We ran r2SCAN on monoclinic Sc2Fe2C3 (space group C2/m, monoclinic) and found that its plasma frequency ω_p is 1.28 eV, its square root of the mean-square Fermi velocity is 1.55 ×10⁵ m/s, its product of electrical resistivity ρ and carrier mean free path λ is 50.5 ×10⁻¹⁶ Ω m², its lowest plasma frequency ω_p is 1.15 eV, its largest principal plasma frequency is 1.39 eV and its electrical resistivity times electron mean free path (ρ·λ) for transport along the best axis is 42.6 ×10⁻¹⁶ Ω m².
We ran r2SCAN on tetragonal Pd7AuP2 (space group I4/mmm, tetragonal) and found that its plasma frequency ω_p is 4.43 eV, its square root of the mean-square Fermi velocity is 4.67 ×10⁵ m/s, its product of electrical resistivity ρ and carrier mean free path λ is 13.7 ×10⁻¹⁶ Ω m², its lowest plasma frequency ω_p is 4.30 eV, its largest principal plasma frequency is 4.49 eV and its electrical resistivity times electron mean free path (ρ·λ) for transport along the best axis is 12.9 ×10⁻¹⁶ Ω m².
We ran r2SCAN on tetragonal YMnCoSi2 (space group I-4m2, tetragonal) and found that its plasma frequency ω_p is 3.20 eV, its square root of the mean-square Fermi velocity is 3.35 ×10⁵ m/s, its product of electrical resistivity ρ and carrier mean free path λ is 19.3 ×10⁻¹⁶ Ω m², its lowest plasma frequency ω_p is 2.83 eV, its largest principal plasma frequency is 3.82 eV and its electrical resistivity times electron mean free path (ρ·λ) for transport along the best axis is 15.2 ×10⁻¹⁶ Ω m².
We ran r2SCAN on V4Pd5 (space group I4/mmm) and found that its plasma frequency ω_p is 2.00 eV, its square root of the mean-square Fermi velocity is 1.86 ×10⁵ m/s, its product of electrical resistivity ρ and carrier mean free path λ is 24.9 ×10⁻¹⁶ Ω m², its lowest plasma frequency ω_p is 1.73 eV, its largest principal plasma frequency is 2.12 eV and its electrical resistivity times electron mean free path (ρ·λ) for transport along the best axis is 22.3 ×10⁻¹⁶ Ω m².